Q: What does HSE06 give for RbK₂H₂F (I4/mmm) (under biaxial strain of +1.5% in the (001) plane, other dimensions fixed)?
A: The theoretical band gap is 4.83 eV.

Task: estimate the HSE06 result for ScLu₂AlO₆ (C2/m).
Answer: theoretical band gap 5.53 eV

Task: estimate the LDA result for Pt₂Cd (P3̄m1) (constrained to the Pt₂Ag lattice).
Answer: theoretical band gap 0.00 eV

Task: estimate the HSE06 result for ScZrGe4 (F-43m).
Answer: theoretical band gap 0.00 eV

Q: What does BLYP give for In₂GaAl₂P₅ (I4̄m2) ([110], [001] shear strain component = +2.25%)?
A: The theoretical band gap is 1.01 eV.

In experiments on WO3 (P21/c), the band gap is 2.8 eV (n-type).
Task: estimate the PBEsol result for tetragonal WO₃ (P4/ncc) (+2% isotropic strain within the (001) plane).
Answer: theoretical band gap 0.55 eV

Q: What does HSE06 give for In₃Ga₂P₂Bi₃ (C2)?
A: The theoretical band gap is 0.00 eV.

Q: What does evGW@r²SCAN give for Li2NaTaS4 (P-42m) (+1.5% biaxial strain in the (001) plane)?
A: The theoretical band gap is 6.61 eV.